Simulation summary

## a-HfO2 with F coverage of 6.7 nm⁻², F atom (in a molecule with no bond to the surface) of intact adsorbed F2, at a coverage of 0.84/nm²
r2SCAN+rVV10 results
remark: one small patch, and a learned potential made the glass; the surface is metastable, as it has a lower form; partly dissociated, with a bond stretched by over 18%; at best metastable, as a reacted form is lower
height relative to the topmost heavy atom of the surface before adsorption: -0.9 Å